Calculated properties

| Crystal | System | Functional | Remark | Relative energy with respect to AbbA BccB stacking [meV per unit cell] | Interlayer spacing d (between the facing atomic planes) [Å] | Electrostatic potential jump from the vacuum below to the vacuum above [mV] |
|---|---|---|---|---|---|---|
| bilayer of GaSe-type Ga2SSe (Se-Ga-Ga-S from the bottom) on GaSe with its upper layer shifted 5/6 of the cell's long diagonal from AbbA AbbA stacking | sites lettered from the bottom, anions in capitals, strained to a common lattice, AbbA BccB is at 1/3 | r2SCAN+rVV10 | not checked against measurements | 39.12 | 3.678 | -218.8 |